Simulation summary

| Formula | Space group | Functional | Energy of formation [eV/atom] |
|---|---|---|---|
| Cs3 F9 Hg2 Na1 | P-3m1 | r²SCAN | -2.32 |
| ordered YPd2In0.5Ga1.5 | P-4m2 | r²SCAN | -0.80 |
| P1 V3 | I-4 | r²SCAN | -0.72 |
| Ca2 Ge3 Ir4 Ta1 | P-4m2 | r²SCAN | -0.70 |